Compound	Space group	Case	Theory	Remark	Result
tetragonal Ca1 O5 Sr4	I4/m, tetragonal	Cu replacing Ca (Cu_Ca), 1 in 4	HSE06	doubtful: it includes the strain energy of another functional's geometry	substitution energy 5.70 eV
monoclinic F8 Si1 Zn2	C2/m, monoclinic	-	LDA	-	calculated band gap 4.43 eV
orthorhombic As2 In3 P1(100) surface	Imm2, orthorhombic	4.3 Å film	HSE06	-	electron affinity 3.28 eV
Ba2NiO4	I4/mmm	K substituting for Ba, 10% K	PBEsol	-	density of states within about 0.4 eV of the Fermi level 0.895 states/eV per atom; spin polarisation near the Fermi level -32.75 %; net spin moment of the cell 4.519 μB; largest spin moment on one atom 0.392 μB
LaPdZnGa2	I-4m2	(100) surface, 8.7 Å film	r²SCAN+SOC	-	work function 3.66 eV
tetragonal As1 La1 Pt1	I4_1md, tetragonal	-	PBEsol	-	lowest optical phonon at the zone centre (negative if imaginary) 40.12 cm⁻¹
tetragonal In1 Ta4(001) surface	I4/m, tetragonal	6.9 Å film	r2SCAN	-	calculated band gap 0.00 eV
trigonal K1 Nb1 O9 Rb2 Ta2	P3m1, trigonal	-	r2SCAN	doubtful	hole mass (harmonic mean over directions) 1.503 m_e
rhombohedral Fe1 La2 O6 Sn1	R-3, rhombohedral	-	PBEsol	not the ground state	volume 12.8 Å³ per atom
monoclinic Pb3 S4 Sn1(010) surface	P2_1/m, monoclinic	4.1 Å film	HSEsol	doubtful: it includes the strain energy of another functional's geometry	surface energy 0.21 J/m²
monoclinic Bi1 Ni1 Sn6(110) surface	C2/m, monoclinic	3.4 Å film	PBEsol	-	surface energy 0.63 J/m²
monoclinic Nb2 Se4 V1(010) surface	C2/m, monoclinic	3.4 Å film	LDA	not the ground state; doubtful: it includes the strain energy of another functional's geometry	surface energy 1.01 J/m²